A surface Zr atom (bonded to 7 O, and to O of the adsorbate; 1.2 Å below the adsorbate-free surface's top heavy atom) beside intact adsorbed CoCp(CO)2 on ZrO2(-111) (monoclinic, hydroxylated, bridging OH at 4.5 nm⁻²) (coverage 0.75 per nm²) was studied in r²SCAN ΔSCF on r²SCAN+rVV10 geometries (remark: its lab check passed, but had no case like this; less sure for a transition metal in a compound), where its Zr 3d5/2 CLS in the initial-state approximation, relative to the substrate peak equals 0.48 eV.